Calculated properties

compound  space group  system  theory  remark  result
H-free amorphous silicon oxycarbide (9% C) with one extra Co atom  -  charge state q = +2, lowest-energy site per supercell, averaged over supercells  r²SCAN  the glass is a bond-switching model  Bader charge on the Co atom 1.42 e; spin moment of the whole cell (N↑ − N↓) 3 μ_B
Rh  Fm-3m  cleavage through a sheet of Co on Rh sites in the (111) plane, 4.0 Co per nm² or 1 per 4 primitive cells of the plane, neutral cell, cut between atomic planes 2.19 Å apart, with Co in the crystal before cleaving  r²SCAN  r2SCAN probably overstates the clean faces' magnetism  Bader charge on Co 0.52 e; shortest Co-Rh interatomic distance 2.66 Å; magnetic moment on the Co atom 2.28 μ_B; length increase ΔL perpendicular to the sheet -0.01 Å
bare (0001) face of beta-Si$_{3}$N$_{4}$  -  Co atom (bonded to 7 C, and to Si of the surface) of intact adsorbed CoCp(CO)2, adsorbed at a surface density of 0.67 × 10¹⁴ per cm²  r2SCAN on r2SCAN+rVV10 geometries  the surface is metastable, as it has a lower form  initial-state Bader charge of Co (no core hole) 0.34 e; Bader charge of Co with the core hole (hole charge included) 0.19 e; change in adsorbate Bader electron population from the ground state to the core-hole state (overestimates electron transfer) 0.53
adsorbate-free Co(0001)  -  surface Co atom (bonded to 9 Co, and to Cl and W of the adsorbate; 0.1 Å above the adsorbate-free surface's top heavy atom; one of 4 alike) beside reacted WCl6 (split into Cl4W (on Co) and 2 × Cl (on Co)), adsorbed at a surface density of 1.19 × 10¹⁴ per cm²  r2SCAN on r2SCAN+rVV10 geometries  other products may be lower  initial-state Bader charge of Co (no core hole) 0.12 e; Bader charge of Co with the core hole (hole charge included) 0.00 e; ground-state local spin moment of Co 1.84 μ_B; μ$_{spin}$(Co) with the core hole 0.49 μ_B
an extra Co atom in amorphous TeO2  -  charge +3, mean over cells' lowest sites  r²SCAN  a learned potential made the glass  Bader charge on the Co atom 1.56 e; spin moment of the whole cell (N↑ − N↓) 3 μ_B
rhodium silicide  Pnma  Co diffusion by exchange with a vacancy, Si sublattice, paired with V_Si, lattice parameters b < a < c  r²SCAN  -  net atomic charge of Co from Bader analysis, lowest-energy state 0.37 e; μ(Co) in the lowest-energy state 2.14 μ_B; relaxation volume in the lowest-energy state -4.0 Å3; shortest Co-Si distance in the lowest-energy state 2.48 Å; shortest Co-Rh distance in the lowest-energy state 2.49 Å
interstitial Co in amorphous HfAl$_{2}$O$_{5}$  -  charge state q = +1, lowest-energy site per supercell, averaged over supercells  r²SCAN  a learned potential made the glass  Bader charge on the Co atom 0.85 e; spin moment of the whole cell (N↑ − N↓) 2 μ_B